Computed values

BiCu2VO6 (P-1)
functional: r2SCAN meta-GGA
magnitude of ms(Cu) with SOC: 0.63 μB

O12Rb2RuU3 (R-3m, no. 166)
functional: r2SCAN meta-GGA
magnitude of ms(Ru) with SOC: 1.05 μB

K2O14Pu3Te2 (P-1, no. 2)
functional: r2SCAN+U
magnitude of ms(Pu) with SOC: 1.55 μB
total spin magnetization with SOC: 5.59 μB per formula unit

Cl6LaPu (P-6, no. 174)
functional: r2SCAN+rVV10
magnitude of ms(Pu) with SOC: 4.60 μB
total spin magnetization with SOC: 4.84 μB per formula unit

Cl7Pu2Rb (Cmmm, no. 65)
functional: r2SCAN+U
magnitude of ms(Pu) with SOC: 4.54 μB

CsF6NiPb (P312, no. 149)
functional: r2SCAN+U
magnitude of ms(Pb) with SOC: 0.17 μB
magnitude of ms(Ni) with SOC: 1.78 μB

Cl6CrKTl2 (P21/c, no. 14)
functional: r2SCAN+U+rVV10
magnitude of ms(Cr) with SOC: 2.73 μB
total spin magnetization with SOC: 3.00 μB per formula unit

CrPt2Rh (I4/mmm, no. 139)
functional: r2SCAN meta-GGA
magnitude of ms(Cr) with SOC: 2.97 μB
magnitude of ms(Rh) with SOC: 0.28 μB

O10Pu4U (I4/m, no. 87)
functional: r2SCAN+U
magnitude of ms(U) with SOC: 1.39 μB
magnitude of ms(Pu) with SOC: 3.55 μB
total spin magnetization with SOC: 17.26 μB per formula unit

NiInHfS3 (P-1)
functional: r2SCAN meta-GGA
magnitude of ms(Ni) with SOC: 0.78 μB
total spin magnetization with SOC: 0.99 μB per formula unit

Cu3Al4PaO12 (Im-3)
functional: r2SCAN meta-GGA
magnitude of ms(Cu) with SOC: 0.47 μB
total spin magnetization with SOC: 2.00 μB per formula unit

F6HgLiMg (C2/c, no. 15)
functional: r2SCAN meta-GGA
magnitude of ms(Hg) with SOC: 0.33 μB